When In5Ga3Se5S3 (space group Pm) (biaxial ε_∥ = +2%, (001) plane) is calculated with r2SCAN+D3(BJ), the CBM effective mass is 0.14 m₀.
When K2PdF6 (space group Fm-3m) is calculated with LDA, the CBM effective mass is 1.53 m₀.
When SiGe (space group C2/m) (-0.75% biaxial strain in the (100) plane) is calculated with GGA-PBE, the CBM effective mass is 0.28 m₀.
When Ruddlesden-Popper Sr2TiO4 (space group I4/mmm) (under 8 GPa) is calculated with r²SCAN (remark: doubtful), the CBM effective mass is 0.62 m₀.
We ran PBEsol+U on Ca2TiMnO6 (space group Fm-3m) (on the lattice of Sr2TiMnO6) (remark: doubtful) and found that its CBM effective mass is 0.42 m₀.
When cubic Rb2KScF6 is calculated with GGA-PBEsol, the CBM effective mass is 0.52 m₀.
We ran optB88-vdW on HfTiO4 (space group Pmmn) (under 2 GPa) and found that its CBM effective mass is 0.95 m₀.
We ran GGA-PBE on MgZnW2O8 (space group P2) ((001) plane strained biaxially by +2%, remaining dimensions unchanged) and found that its CBM effective mass is 1.59 m₀.
When In2Ga3P5 (space group C2) is calculated with GGA-PBEsol, the CBM effective mass is 0.07 m₀.
We ran GLLB-SC on anti-Ruddlesden-Popper Ca4Sb2O (space group I4/mmm) and found that its CBM effective mass is 0.26 m₀.
When GaAlP2 (space group P3m1) is calculated with GGA-PBEsol (remark: doubtful), the CBM effective mass is 0.33 m₀.
We ran WC on NaLuTi2O6 (space group Amm2) (at 7.5 GPa) (remark: doubtful: the k-points may have missed a band edge, or a crossing of bands) and found that its CBM effective mass is 1.02 m₀.